Simulation summary

Crystal	Case	Functional	Remark	Result
adsorbate-free Si(001)-(2x1)	band of the bend of SiH bonded to three Si (2 modes per cell) at the reacting site after the step H2O(g) → OH* + H* (at the two atoms of one dimer (bare Si and bare Si)), cell area 2.4 nm²	DFT (PBEsol)	not checked against measurements; the product may have lower forms	IR intensity per cell from the dynamic dipole normal to the surface 0.5 km/mol
a-SiO2 terminated by OH at an areal density of 4.1 nm⁻²	band of the Si-Cl stretch of Cl bonded to Si (mixed with the skeletal bend at SiH bonded to Cl and two O; one mode per cell) at the reacting site after the step O-SiHCl2* + H2O → O-SiHCl(OH)* + HCl (earlier: SiHCl3 binds at O-H and loses Cl as HCl), cell area 1.5 nm²	DFT (PBEsol)	not checked against measurements; one small patch, and a learned potential made the glass; the product may have lower forms; less sure, as it couples to atoms that were held; rough, from few k-points	total in-plane IR intensity per cell (both components added) 160 km/mol
hydrogen-terminated diamond (111) surface with one H on each surface C	band of the antisymmetric Mo-O stretch of O bonded to Mo (one mode per cell) at the reacting site after the step C-H* + MoO2Cl2 → C-MoO2Cl* + HCl, cell area 0.9 nm²	DFT (PBEsol)	not checked against measurements; the product may have lower forms; rough, from few k-points	total in-plane IR intensity per cell (both components added) 280 km/mol
(001) face of germanium (2×1 structure, rest of the surface covered with H)	band of the Ge-Si stretch of SiH3 bonded to Ge (2 modes per cell) at the reacting site after the step Si2H6(g) → SiH3* + SiH3* (at the two atoms of one dimer (bare Ge and bare Ge)), cell area 2.6 nm²	DFT (PBEsol)	not checked against measurements; the product may have lower forms	IR intensity per cell from the dynamic dipole normal to the surface 0.0 km/mol